Compound & Space group & System & experimental value & Method & Remark & Result \\
\hline
HfO2 & P42/nmc & (100) surface, 21.6 Å film & HfO2 (phase not stated): electron affinity = 2.7 eV & rev-vdW-DF2 & - & electron affinity 2.33 eV \\
ordered AlP$_{0.5}$Sb$_{0.5}$ & R3m & (11$\bar{2}$0) facet, 6.2 Å film & - & SCAN & - & WF 5.26 eV \\
NbTi$_5$ & P6/mmm & - & - & r2SCAN meta-GGA & - & unit-cell parameter a 4.614 Å; c-axis lattice parameter 5.617 Å \\
ordered Hf$_{0.5}$Zr$_{0.5}$O$_2$ & Pc & (010) facet, 5.2 Å film & - & DFT (PBEsol) & doubtful: the cells may differ in a second way, such as a distortion that only some of them made, so their differences needn't come from the stated change & surface energy 1.32 J/m^2 \\